{"formula": "Pt_4 on hydroxylated monoclinic HfO2(-111), terminal OH density 2.3 nm⁻², bridging OH density 2.3 nm⁻²", "case": "most favorable adsorption geometry found, cluster unreacted with the surface", "xc": "r²SCAN+rVV10", "remark": "this method missed its lab check", "island binding energy per atom with respect to well-separated adatoms (> 0 if bound) [eV]": 0.42, "ΔE for detaching one adatom to infinite separation on the surface [eV]": 1.07, "formation energy per metal atom (reference: bulk metal) [eV]": 1.81, "binding energy per atom relative to free atoms (positive = bound) [eV]": 4.30}